{"compound": "Zn3Ga2Se6", "space_group": "R3, #146", "method": "r2SCAN", "ab-plane hole mass [mₑ]": 2.9, "effective mass of holes in the c direction [mₑ]": 0.38}
{"compound": "MgWO3(TeO3)", "space_group": "R3, #146", "method": "r2SCAN+rVV10", "single-crystal elastic constant C15 [GPa]": -6.8}
{"compound": "Cs4HgCl6", "space_group": "P4/mnc", "method": "r2SCAN+rVV10", "n(Cs 5p) per atom summed over filled states": 6.0, "Cs 5p-band center vs. VBM (occupied states) [eV]": -6.05, "n(Hg 5d) per atom summed over filled states": 9.9, "Hg 5d-band center vs. VBM (occupied states) [eV]": -5.23, "n(Cl 3p) per atom summed over filled states": 5.7, "Cl 3p-band center vs. VBM (occupied states) [eV]": -0.85}
{"compound": "ErRuGa3", "space_group": "Pm-3m, #221", "method": "r2SCAN", "interband ε_2 at 0.5 eV": 42, "interband ε_2 at 0.75 eV": 24, "interband ε_2 at 1 eV": 17, "interband ε_2 at 1.25 eV": 18, "interband ε_2 at 1.5 eV": 22, "interband ε_2 at 2 eV": 24}
{"compound": "Sr2Pt4ZnAl3", "space_group": "P-4m2, #115", "method": "r2SCAN", "spectral reflectance R(λ) at 450 nm [%]": 54, "spectral reflectance R(λ) at 550 nm [%]": 66, "spectral reflectance R(λ) at 633 nm [%]": 67, "spectral reflectance R(λ) at 650 nm [%]": 66}
{"compound": "Ag4Al", "space_group": "P213, #198", "method": "r2SCAN", "n(Ag 4d) per atom summed over filled states": 9.8, "band center ε_4d − E_F of occupied Ag states [eV]": -5.02, "n(Al 3p) per atom summed over filled states": 2.8, "band center ε_3p − E_F of occupied Al states [eV]": -3.21}
{"compound": "ScAu3", "space_group": "I4/mmm, #139", "method": "r2SCAN", "electronic DOS at the Fermi energy [per eV per atom]": 0.40}
{"compound": "C10H8Br2CdCl2N2", "space_group": "P21/c, #14", "method": "r2SCAN+rVV10", "theoretical E_gap [eV]": 3.30}
{"compound": "Hf3Zr3MnSn2", "space_group": "P-62m", "method": "r2SCAN", "n(Hf 5d) per atom summed over filled states": 3.0, "band center ε_5d − E_F of occupied Hf states [eV]": -1.57, "n(Zr 4d) per atom summed over filled states": 3.1, "band center ε_4d − E_F of occupied Zr states [eV]": -1.60, "n(Mn 3d) per atom summed over filled states": 5.8, "band center ε_3d − E_F of occupied Mn states [eV]": -2.29}
{"compound": "TlN2F", "space_group": "Cm, #8", "method": "r2SCAN+rVV10 shifted to the HSE06 gap", "long-wavelength refractive index": 1.72, "ε_inf": 2.95, "optical constant n at 589 nm": 1.77, "zero-frequency electronic birefringence Δn(0)": 0.146, "birefringence at a wavelength of 589 nm": 0.167, "Abbe number V_d": 19}
{"compound": "Al10Si2O19", "space_group": "Cmc21", "method": "r2SCAN", "minimum silicon–oxygen bond distance d_min [Å]": 1.60, "minimum aluminum–oxygen bond distance d_min [Å]": 1.69}
{"compound": "Ca2Rh2Zn", "space_group": "C2/c, #15", "method": "r2SCAN", "remark": "metallic, and in good metals electrons carry most of the heat", "bulk/shear modulus ratio": 2.69, "longitudinal sound velocity [km s⁻¹]": 4.42, "shear sound velocity [km s⁻¹]": 2.21, "average sound velocity [km s⁻¹]": 2.47, "characteristic Debye temperature Θ [K]": 270, "κ_L,min [W m⁻¹ K⁻¹]": 0.66}
{"compound": "BaSrS2", "space_group": "P63/mmc, #194", "method": "HSE06", "theoretical E_gap [eV]": 3.10}
{"compound": "Sr2ZrF8", "space_group": "I-42m, #121", "method": "r2SCAN", "avg. Bader vol. (Sr) [Å³]": 17.4, "avg. Bader vol. (Zr) [Å³]": 9.3, "avg. Bader vol. (F) [Å³]": 15.7}
{"compound": "Rb5Pu2O8(O2)2", "space_group": "P-1, #2", "method": "r2SCAN", "magnetic moment on the plutonium atom [μB]": 0.97}
{"compound": "Li2MgPdF6", "space_group": "P1, #1", "method": "r2SCAN", "hole effective mass at 24° from [101] [mₑ]": 6.1, "hole effective mass at 3° from the b axis [mₑ]": 26}